| crystal | symmetry | case | functional | remark | result | measured |
|---|---|---|---|---|---|---|
| rhombohedral bismuth triselenide | - | - | HSE06@PBE | - | calculated minimum direct band gap 0.753 eV | band gap = 0.27 eV (tetradymite, 298 K) |
| ScInAl2N4 | I-4 | Si substituting for In, under -1% of biaxial strain in the (001) plane, 1 in 4 | GGA-PBEsol | - | a-axis length 4.640 Å; unit-cell parameter c 9.019 Å; ⟨d⟩ from the doped site to its 4 NNs 1.822 Å; change in average atomic volume -1.937 % | - |
| B20 CoGe | P213 | - | SevenNet-0 (machine-learned potential) | - | V/N 13 Å3/atom | - |
| (11-20) ordered Ga0.6Al0.4P0.4As0.6 surface | #160 | film 4.0 angstroms in thickness | GGA-PBE | - | E_vac − E_CBM 3.7 eV | - |
| Ga4B2Sb3P3 | #1 | - | LDA | - | ρ 5.357 g/cm3; avg. NN distance rNN 2.186 Å; a-axis length 6.466 Å; unit-cell parameter b 6.592 Å; unit-cell parameter c 6.674 Å; mean nearest-neighbour (NN) separation for phosphorus 2.006 Å | - |
| ordered ZnSn0.5Si0.5O3 | #146 | indium atom occupying a zinc lattice site (3-fold site), sublattice concentration 1/8 | r²SCAN | - | energy of substitution 1.8 eV | - |
| ordered Ba0.5Ca0.5HfO3 | #121 | - | LDA | doubtful: it includes the strain energy of another functional's geometry | formation energy per atom -3.8 eV per atom | - |
| AlB3N4 | #8 | - | GGA-PBEsol | - | ρ 3.418 g/cm3; avg. NN distance rNN 1.597 Å; a-axis length 9.970 Å; unit-cell parameter b 2.681 Å; unit-cell parameter c 4.713 Å; angle between the a and c axes of the conventional cell 117.1 deg | - |
| (1 0 0) SnGeSi surface | #46 | hydrogen-terminated film, 6.2 Å thick | r²SCAN | - | E_vac − E_CBM 3.3 eV | - |
| ordered In0.5Ga0.5P0.5As0.5 | #160 | tin atom occupying a phosphorus lattice site (next to 1 Ga and 3 In), sublattice concentration 1/8 | LDA | doubtful: the moment doesn't fit the electron count, so bands are partly filled on this k-mesh | calculated HOMO-LUMO energy gap ΔEHL 0.000 eV | - |
| CdBr2 | - | Ga substituting for Cd in a sheet, 1 in 12 | GGA-PBE | - | calculated width of the largest electronic gap close to EF 1.733 eV; calculated HOMO-LUMO energy gap ΔEHL 0.273 eV | - |
| (1 0 1) bismuth oxytelluride surface | #139 | film 7.6 angstroms in thickness | GGA-PBEsol | - | avg. NN distance rNN 2.349 Å; distance between the top and bottom atomic planes of the slab 5.855 Å; shortest interatomic distance d_min 2.157 Å | - |
| (1 0 0) VTaN surface | #129 | film 6.1 angstroms in thickness | GGA-PBEsol | - | DOS within ~0.2 eV of EF 0.808 states/eV per atom; spin polarization around the Fermi energy 7.11 %; highest spin magnetic moment among all atomic sites 0.824 μ_B | - |
| ordered In0.5Ga0.5AlO3 | #8 | - | GGA-PBE | - | V/N 11 Å3/atom | - |
| (11-20) CuPt-ordered GaP0.5As0.5 surface | - | film 4.0 angstroms in thickness | GGA-PBEsol | - | calculated minimum direct band gap 0.752 eV | GaP0.5As0.5 (alloy, F-43m): smallest direct gap = 2.04 eV (polycrystal, 1e+17 carriers per cm³, 300 K, electroreflectance) |
| SnTiS4 | #164 | neutral sulfur vacancy (next to 3 Ti), -1.2% biaxial (0001) strain, 24-atom supercell, elemental reference states | PBE+D3(BJ) | - | defect formation enthalpy ΔHf 2.7 eV | - |